ωB97M-V//ωB97X-D3(BJ) run on gas-phase dissociation TiF4(NCMe)⁻ (in loosely held pieces) → TiF4⁻ + MeCN, NCMe: acetonitrile (remark: not checked against measurements) finished: dissociation energy D_0 = 0.51 eV
TASK run on LuCd2 [P6/mmm] (remark: not checked against measurements; the lattice has imaginary phonons at 295 K in one or more functionals) finished: combined area of the spin-up and spin-down Fermi surfaces = 28.5 Å⁻², average Fermi velocity = 8.91 ×10⁵ m/s, electronic density of states at the Fermi energy, N(E_F) = 0.528 states/(eV atom)
ωB97M-V//r2SCAN+rVV10 run on HfCl₄ adsorbed on the clean InP(110) surface, coverage 0.68 per nm², intact (remark: the same calculation in r2SCAN+rVV10 missed its lab check) finished: ΔE_ads (negative means binding) = -1.59 eV
r2SCAN+rVV10 run on SiH₂I₂ on O-precovered Mo(110) (half monolayer, threefold hollows, 2×1 periodicity), coverage 0.89 per nm², intact (remark: not checked against measurements; at best metastable, as a reacted form is lower in r2SCAN+rVV10) finished: ΔE_ads (negative means binding) = -0.90 eV
HISS run on GaAs, Vac_As center, net spin 0 μB at charge +1 and 1 μB at charge 0 (remark: one charge is never the lowest (negative U); this method missed its lab check) finished: donor level (+/0) above E_v = 1.15 eV, donor level (+/0) below E_c = 0.56 eV
PBEsol run on Nb at the coincidence interface of Mo(110) with Ru(0001), one solute atom per 1.05 nm², matched at 15:16 surface cells, rotated by 24.7°, Ru strained by 3% and 0.9% (remark: the same calculation in r2SCAN missed its lab check; an idealized interface, with no sites tried inside the Ru) finished: effect of solute on work of separation, per solute atom, Rice-Wang (positive = cohesion-enhancing, negative = embrittling), Ru-side fracture surface carrying the solute = 0.64 eV
rev-vdW-DF2 run on Al(CH₃)₂Cl₂* + TiCl₃* ⟶ Ti(CH₃)Cl₃* + Al(CH₃)Cl₂* step at the Al-terminated γ-TiAl (110) slab (remark: this method missed its lab check; the saddle is only one stage's, and another may be higher; DFT didn't follow the whole path; the saddle is mainly another motion than the bond's breaking) finished: energy barrier measured from the isolated adsorbed reactants = 0.69 eV
LAK on r2SCAN geometries run on amorphous Ga₂O₃ (a-Ga₂O₃), H atom (neighbours Ga at 1.52 Å (which has 4 O); nearest O at 2.39 and 2.40 Å) at interstitial H (charge -1; as H on metal; nearest metals Ga at 1.5 Å, Ga at 2.9 Å, Ga at 2.9 Å, Ga at 3.0 Å and Ga at 3.3 Å) (remark: such values missed their lab check, which had only other elements; a learned potential made the glass; usually not the lowest form at this charge) finished: ²H C_Q = 0.086 MHz, electric field gradient asymmetry parameter = 0.04